At the HSE level, Cr3Hf4C2N5 (space group R3m, rhombohedral) shows a largest local magnetic moment (spin contribution) of 2.724 Bohr magnetons.
According to BLYP, Ir substituting for Mg in akimotoite (MgSiO3) (space group R-3) (1 in 14) (remark: doubtful: differences from other cells or methods may come from unequal k-meshes, smearings or other settings) has a largest local magnetic moment (spin contribution) of 0.703 Bohr magnetons.
According to vdW-DF2, Li16PbNa15S16 (space group I4mm, tetragonal) has a largest local magnetic moment (spin contribution) of 0.431 Bohr magnetons.
At the DFT-LDA level, Ru2PuSi2(100) (space group I4/mmm, tetragonal) (4.1 Å film) (remark: doubtful: the result may have an error that comes from the set-up or the analysis) shows a largest local magnetic moment (spin contribution) of 4.830 Bohr magnetons.